Computed values

1. BeTiN2 (space group P6_3mc, hexagonal): HSE calculated energy band gap 2.22 eV
2. Ce3Y5O13 (space group R-3, rhombohedral): HSE calculated energy band gap 0.40 eV
3. ordered Mg0.5Cd0.5SnAs2 (space group I-4, tetragonal): r2SCAN+rVV10 calculated energy band gap 0.55 eV
4. Si9O4N6 (space group P21): HSE calculated energy band gap 1.52 eV
5. ordered CdSiSb0.5As1.5 (space group C2, monoclinic): HSE calculated energy band gap 1.12 eV
6. Ca2LaCd2Ge2O8(AsO4) (space group Ibca, orthorhombic): HSE calculated energy band gap 3.94 eV
7. Li12Ge2S5 (space group R-3m, rhombohedral): r2SCANh calculated energy band gap 1.60 eV
8. Cu12Al13SiO27F (space group Pm, monoclinic): r2SCAN+U+rVV10 calculated energy band gap 2.54 eV